Calculated properties

Calculations on interstitial O near the interface of SiO2 on Si(001) (0.1 Å into the amorphous SiO2 from interface 1, bonded to 2 Si at charge 0) with HISS (remark: one site in one model; shallow levels aren't counted) yield a stable charge across the gap of Si of 0.00 e.